aqueous cleavage of the Zn-O bond of Zn(OH)(H2O)2-OGa(OH)2(H2O) (a cluster model of an oxide of In, Ga, Zn or Sn, such as IGZO or ITO) by HF with H3O⁺, with 3 extra waters treated explicitly, 1 mol L⁻¹ preassembled etchant, metal first coordinates the incoming group; PBE0-D3(BJ)/SMD//B3LYP-D4 (remark: this method missed its lab check; the change with temperature is unreliable; the metal has fewer neighbors than in many solids, so may react far more easily than its film; the metal may hold too few waters; ωB97M-V's barriers on metals are below measured ones; forms with a further bridge, which can be much lower, were left out); log10 k (Eyring, per bond, k in s⁻¹, 80 °C, 1 M preassociated etchant): 8.4
anatase TiO₂ in I4₁/amd, no. 141, Cr at the Ti position (Cr_Ti), total magnetic moment 2 μB for q = +2 and 1 μB for q = +1; r2SCAN meta-GGA (remark: the same atoms are lower as another defect; the spin is unsure; such values missed their lab check); effective vibrational energy ħΩ of the charge +2 state along the +2/+1 configuration coordinate: 35 meV; ΔE_rel at q = +1, initial geometry q = +2: 1.05 eV; mean number of phonons emitted (Huang–Rhys factor) on relaxing in charge state +1 from the charge +2 geometry: 20; effective vibrational energy ħΩ of the charge +1 state along the +2/+1 configuration coordinate: 45 meV; PL FWHM (0 K, electron capture, initial charge +2): 0.58 eV
gas-phase ion-pair formation e⁻ + Si(NMe2)2 → Si(NMe2)⁻ + NMe2⁺ (rearranged) + e⁻; CCSD(T)//ωB97X-D3(BJ) (remark: not checked against measurements; a ground state's spin is unsure); 0 K thermochemical threshold energy: 9.18 eV
ZrC in Fm-3m, Sb migration by the vacancy mechanism, on C's site, paired with a vacancy of C; optB86b-vdW on r2SCAN geometries (remark: not checked against measurements); solute–vacancy binding energy (positive = attractive): 0.21 eV
[TiCl(OH)₃(H₂O)₂]⁻ in aqueous solution, octahedral structure, 2S + 1 = 2; B3LYP-D4/C-PCM with 12 explicit outer waters; mean length of the Ti–Cl bonds: 2.698 Å; average Ti–O distance to the hydroxo ligands: 1.966 Å; average Ti–OH₂ bond length: 2.291 Å; count of donated hydrogen bonds to outer-sphere water: 5; number of H-bonds accepted from outer-shell waters: 8
a-GaZnO (Ga:Zn = 2:1), O atom (neighbours Ga at 1.79 Å (which has 4 O), Ga at 1.83 Å (4 O), Zn at 1.96 Å (4 O)), melt-quench model no. 4, without defects, 1 eV smearing, energy calibration from the experimental ZnO peak position; r2SCAN with half a core hole (remark: not checked against measurements; a learned potential made the glass); absolute height of the 1st of 2 peaks in the oxygen K-edge absorption spectrum: 1.47 Mb; cross section at the 2nd of 2 maxima in the O K-edge NEXAFS: 0.72 Mb
dimer-reconstructed Ge(100)-(2×1) surface with each dimer atom capped by one H, etch step I(g) → I (on its neighbour Ge), with the surface's Ge-Ge (the named bond) parted, and Ge-H formed (the first reaction of I• near the Ge-Ge dimer bond of (*Ge)2(*GeH)GeI), surface area of 1.28 nm² per cell; r2SCAN+rVV10 (remark: this method missed its lab check on barriers; a barrierless path may exist; another bond may react more easily; semilocal DFT tends to lower or remove radicals' barriers); ΔE‡ relative to the adsorbed state: 0.11 eV
α-cristobalite SiO₂(101) with OSiMe3 and OH coverages of 2.4 and 2.4 nm⁻², C atom (in a molecule with no bond to the surface; bonded to 2 H, N and C; one of 4 alike) of intact adsorbed Hf(NEtMe)4, coverage 0.61 × 10¹⁴ cm⁻²; HSE06 ΔSCF on r2SCAN+rVV10 geometries (remark: its lab check passed, but had no case like this; one of several forms of this termination); C 1s BE (vs. E_vac of the adsorbate-free surface, one-point calibration to experiment): 290.21 eV
YCoSi2 in Cmcm; LAK (remark: not checked against measurements); specific Sharvin conductance, (111) plane: 0.684 ×10¹⁵ S/m²; ballistic conductance per area, mean over all planes: 0.584 ×10¹⁵ S/m²
non-crystalline AlOF, ligand transfer F* + Ga(CH3)3 → CH3* + GaF(CH3)2, which hands CH3 to a top Al atom (originally bonded to 4 F and 2 O), surface area of 1.39 nm² per cell; HSE06-D3(BJ)//r2SCAN+rVV10 (remark: r2SCAN+rVV10 missed its lab check on barriers; a higher saddle may lie on the way; a lower path may exist; a more strongly bound state lies off this path; one site of one small amorphous model; the barrier may be largely the molecule's release from another site; the ligand ends on another atom; the starting site has a lower form); overall activation energy with desorption included, taken as the largest climb from any state to a later one: 1.79 eV
Si at the Σ7 (321)[-111] symmetric tilt grain boundary in bcc W, 1.06 solute atoms per nm²; RPBE (remark: the same calculation in r2SCAN missed its lab check); segregation energy at the most stable site, relative to the most stable site in bulk W (negative = bound): -1.19 eV
amorphous mixed oxide of indium, gallium and zinc in the atomic proportions 2:1:1, Ga atom (bonded to 4 O; 3.73 Å from the defect) at an O vacancy holding one H (charge -1; as H on metal; the missing O was bonded to 3 In and 1 Zn; nearest metals Zn at 1.7 Å, In at 1.9 Å, In at 2.0 Å, In at 2.4 Å and Ga at 3.7 Å); r2SCAN meta-GGA (remark: such values missed their lab check; a learned potential made the glass; it may ionize in a larger cell; metals trap two of the electrons, and in HSE06 such forms are almost never as stable as charge +1); ⁷¹Ga quadrupole coupling C_Q (eQV_zz/h): -9.9 MHz; electric-field-gradient (EFG) asymmetry η: 0.82